{"compound": "gaseous AsOF3", "system": "name: trifluorooxoarsenic", "method": "binary-encounter-Bethe (BEB) theory on G0W0 levels//ωB97X-D3(BJ)", "remark": "not checked against measurements", "total electron ionization cross section at 200 eV [Å²]": 6.77, "total electron ionization cross section at 500 eV [Å²]": 4.43, "total electron ionization cross section at 1000 eV [Å²]": 2.81}
{"compound": "gaseous CrOF4", "system": "name: tetrafluorooxochromium", "method": "binary-encounter-Bethe (BEB) theory on G0W0 levels//ωB97X-D3(BJ)", "remark": "not checked against measurements", "total electron ionization cross section at 200 eV [Å²]": 8.68, "total electron ionization cross section at 500 eV [Å²]": 5.86, "total electron ionization cross section at 1000 eV [Å²]": 3.76}